formula & symmetry & method & volume [Å³/atom] \\
\hline
K$_{2}$NiC$_{2}$N$_{2}$ & P4$_{2}$/mnm & r2SCAN+rVV10 & 21.5 \\
Sn$_{6}$In$_{4}$Zn$_{2}$Ba$_{7}$Br$_{2}$ & R-3m & r2SCAN+rVV10 & 33.8 \\
Tc$_{3}$WC$_{2}$ & P6$_{3}$/mmc & r2SCAN meta-GGA & 11.6 \\
IrY$_{2}$ & Fm-3m & r2SCAN meta-GGA & 26.0 \\
Bi$_{3}$Se$_{2}$S$_{2}$ & C2/m & r2SCAN+rVV10 & 29.3 \\
BiMg$_{2}$NaTe & Pnma & HSE06+D3 & 28.1 \\
Sn$_{3}$Cd$_{2}$S$_{8}$ & R-3m & HSE06+D3 & 22.3 \\
Zr$_{3}$Sc$_{2}$GeS$_{10}$ & C2/m & r2SCAN meta-GGA & 23.2 \\